Calculations on an O atom (bonded to 2 In and 2 Zn at 2.04 to 2.28 Å) in amorphous phase of In-Ga-Zn-O with 5:1:6 cation stoichiometry (quenched, defect-free, sample ID 3) with DFT (r2SCAN) (remark: such values missed their lab check; a learned potential made the glass) yield a ¹⁷O QCC (C_Q) of -2.08 MHz and an asymmetry parameter η of the electric field gradient tensor of 0.87. Calculations on an O atom (bonded to 2 Ga and 1 Zn; 3.41 Å from the defect) at interstitial H (charge -1; as a hydroxyl; nearest metals Zn at 2.3 Å, In at 2.5 Å, In at 2.6 Å, In at 3.0 Å and Ga at 3.5 Å) in low-density non-crystalline InGaZnO4 (mass density 5.53 g/cm³) with HSE06 on r²SCAN geometries (remark: such values missed their lab check; a learned potential made the glass; metals trap two of the electrons, and in HSE06 such forms are almost never as stable as charge +1; includes a lasting rearrangement of the glass) yield a ¹⁷O QCC (C_Q) of 5.49 MHz. Calculations on an O atom (bonded to 3 In; 2.66 Å from the defect) at an O vacancy (charge 0; the missing O was bonded to 1 In, 1 Ga and 1 Zn; nearest metals Ga at 1.5 Å, In at 1.7 Å, Zn at 2.3 Å, In at 3.2 Å and Zn at 3.4 Å) in amorphous phase of In-Ga-Zn-O with 4:2:3 cation stoichiometry with LAK on r²SCAN geometries (remark: such values missed their lab check; a learned potential made the glass) yield a ¹⁷O QCC (C_Q) of 4.28 MHz. Calculations on an O atom (bonded to 1 In and 3 Zn at 1.93 to 2.24 Å) in amorphous In-Ga-Zn oxide (In:Ga:Zn = 2:1:1) (defect-free, quenched sample 6) with r²SCAN with semicore states (remark: such values missed their lab check; a learned potential made the glass) yield a ¹⁷O QCC (C_Q) of 4.34 MHz. With r²SCAN with semicore states, we obtain for an O atom (bonded to 2 In, 1 Ga and 1 Zn at 1.96 to 2.30 Å) in amorphous phase of In-Ga-Zn-O with 2:2:1 cation stoichiometry (quenched, defect-free, sample ID 5) (remark: such values missed their lab check; a learned potential made the glass) a ¹⁷O QCC (C_Q) of 1.46 MHz. Calculations on an O atom (bonded to 2 In and 1 Ga; 2.84 Å from the defect) at an O vacancy holding one H (charge +1; as H on metal; the missing O was bonded to 2 In, 1 Ga and 1 Zn; nearest metals In at 2.1 Å, Zn at 2.2 Å, In at 2.2 Å, Ga at 2.4 Å and In at 3.6 Å) in amorphous phase of In-Ga-Zn-O with 10:1:1 cation stoichiometry with DFT (r2SCAN) (remark: such values missed their lab check; a learned potential made the glass) yield a ¹⁷O QCC (C_Q) of 5.41 MHz and an asymmetry parameter η of the electric field gradient tensor of 0.32. With HSE06 on r²SCAN geometries, we obtain for an O atom (bonded to 1 In, 1 Ga and 1 Zn; 3.23 Å from the defect) at interstitial H (charge -1; as a hydroxyl; nearest metals Zn at 2.4 Å, In at 2.7 Å, Ga at 2.7 Å, Zn at 2.7 Å and In at 2.8 Å) in amorphous phase of In-Ga-Zn-O with 1:3:2 cation stoichiometry (remark: such values missed their lab check; a learned potential made the glass; metals trap two of the electrons, and in HSE06 such forms are almost never as stable as charge +1; includes a lasting rearrangement of the glass) a ¹⁷O QCC (C_Q) of 4.23 MHz. Calculations on an O atom (bonded to 1 In and 3 Zn; 2.31 Å from the defect) at interstitial H (charge +1; as a hydroxyl; nearest metals Zn at 2.4 Å, Zn at 2.4 Å, Zn at 2.5 Å, Zn at 2.9 Å and Zn at 2.9 Å) in indium zinc oxide (amorphous, 1 In per 3 Zn) with DFT (r2SCAN) (remark: such values missed their lab check; a learned potential made the glass) yield a ¹⁷O QCC (C_Q) of 2.70 MHz and an asymmetry parameter η of the electric field gradient tensor of 0.19. Calculations on an O atom (bonded to 1 In and 2 Ga; 3.93 Å from the defect) at an O vacancy holding one H (charge +1; as H on metal; the missing O was bonded to 1 In and 2 Ga; nearest metals Ga at 1.8 Å, Ga at 2.2 Å, In at 2.5 Å, Ga at 2.8 Å and In at 3.6 Å) in indium gallium oxide (amorphous, 1 In per 1 Ga) with HSE06 on r²SCAN geometries (remark: such values missed their lab check; a learned potential made the glass) yield a ¹⁷O QCC (C_Q) of 6.37 MHz. With DFT (r2SCAN), we obtain for an O atom (bonded to 3 In; 3.32 Å from the defect) at interstitial H (charge +1; as a hydroxyl; nearest metals In at 2.3 Å, Zn at 2.5 Å, In at 2.6 Å, In at 2.6 Å and In at 2.9 Å) in indium zinc oxide (amorphous, 1 In per 1 Zn) (remark: such values missed their lab check; a learned potential made the glass) a ¹⁷O QCC (C_Q) of 4.86 MHz and an asymmetry parameter η of the electric field gradient tensor of 0.49. Calculations on an O atom (bonded to 4 Zn; 3.64 Å from the defect) at an O vacancy holding two H (charge +2; as one H on metal and a hydroxyl; the missing O was bonded to 1 Ga and 2 Zn; nearest metals Ga at 1.8 Å, Zn at 1.9 Å, Zn at 2.9 Å, Ga at 3.3 Å and Zn at 3.4 Å) in amorphous phase of In-Ga-Zn-O with 1:1:4 cation stoichiometry with DFT (r2SCAN) (remark: such values missed their lab check; a learned potential made the glass) yield a ¹⁷O QCC (C_Q) of 2.36 MHz and an asymmetry parameter η of the electric field gradient tensor of 0.77. Calculations on an O atom (bonded to 2 In and 2 Ga; 2.90 Å from the defect) at interstitial H (charge -1; as a hydroxyl; nearest metals In at 2.6 Å, In at 2.8 Å, Ga at 2.9 Å, Ga at 3.0 Å and Ga at 3.4 Å) in indium gallium oxide (amorphous, 1 In per 2 Ga) with DFT (r2SCAN) (remark: such values missed their lab check; a learned potential made the glass; metals trap two of the electrons, and in HSE06 such forms are almost never as stable as charge +1; the sign means little, as η is near 1) yield a ¹⁷O QCC (C_Q) of 1.82 MHz and an asymmetry parameter η of the electric field gradient tensor of 0.92. With LAK on r²SCAN geometries, we obtain for an O atom (bonded to 2 In and 1 Ga; 3.03 Å from the defect) at an O vacancy holding one H (charge +1; as H on metal; the missing O was bonded to 2 In and 1 Ga; nearest metals Ga at 1.8 Å, In at 2.2 Å, In at 2.4 Å, Ga at 3.4 Å and Zn at 3.5 Å) in amorphous phase of In-Ga-Zn-O with 3:1:2 cation stoichiometry (remark: such values missed their lab check; a learned potential made the glass) a ¹⁷O QCC (C_Q) of 4.63 MHz. Calculations on an O atom (bonded to 4 In at 2.12 to 2.25 Å) in amorphous phase of In-Ga-Zn-O with 2:1:2 cation stoichiometry (quenched, defect-free, sample ID 1) with HSE06 on r²SCAN geometries (remark: such values missed their lab check; a learned potential made the glass) yield a ¹⁷O QCC (C_Q) of 1.30 MHz. Calculations on an O atom (bonded to 1 Ga and 2 Zn; 2.68 Å from the defect) at an O vacancy holding one H (charge -1; as H on metal; the missing O was bonded to 1 In, 1 Ga and 2 Zn; nearest metals Zn at 2.0 Å, Ga at 2.0 Å, In at 2.1 Å, Zn at 2.3 Å and Zn at 3.4 Å) in amorphous phase of In-Ga-Zn-O with 1:1:2 cation stoichiometry with HSE06 on r²SCAN geometries (remark: such values missed their lab check; a learned potential made the glass; it may ionize in a larger cell; metals trap two of the electrons, and in HSE06 such forms are almost never as stable as charge +1) yield a ¹⁷O QCC (C_Q) of 4.00 MHz.